Computed values

orthorhombic Ru1 Si3 W2 Zr3 (Amm2) by MACE-MPA-0 (machine-learned potential) (remark: doubtful: the cell and its end members may not have kept one structure) => mixing energy relative to ZrRuSi and ZrWSi in the P6̄2m structure -1.712 meV per atom